Calculated properties

Compound, Space group, System, Theory, Remark, Result
zinc-blende ZnS, F-43m, "vacancy of Zn next to interstitial H, charge -1, atom: S with 3 Zn at 2.26 to 2.27 Å, 2.2 Å from the defect", r²SCAN ΔSCF, "such values missed their lab check, which had only other elements", "S 2p core-level binding energy shift from the defect-free crystal -1.15 eV; S 2p BE shift due to initial-state effects, relative to the perfect lattice -1.19 eV; screening contribution to the S 2p binding-energy shift with respect to the pristine crystal 0.04 eV"
HfO2 (amorphous) on MoS2 (monolayer), -, S atom (bonded to 3 Hf at 2.48 to 3.02 Å; 0.6 Å from the defect's centre; 0.5 Å into the amorphous HfO2 from the interface) at an O vacancy (charge 0; 1.1 Å into the amorphous HfO2 from the interface) in a stack, PBEsol ΔSCF on HSE06+D3(BJ) geometries, atoms' shifts narrowly missed their lab check; one small model of the interface; includes a wider rearrangement of the stack; atoms move off their sites, XPS binding-energy shift of S 2p from the same atom's defect-free value -2.02 eV; initial-state contribution to the S 2p core-level shift relative to the same atom without the defect -2.47 eV; contribution of final-state screening to the sulfur 2p XPS shift compared with the same atom without the defect 0.45 eV
2H-molybdenum disulfide, P6_3/mmc, "Nb substituting for Mo neighboring a vacant S site, 2H polytype, at the measured lattice, charge -1, atom: S with 2 Mo at 2.37 Å and 1 Nb at 2.41 Å, 2.4 Å from the defect", HSE06 ΔSCF on r²SCAN geometries, "such values missed their lab check, which had only other elements", S 2p core-level binding energy shift from the defect-free crystal -0.73 eV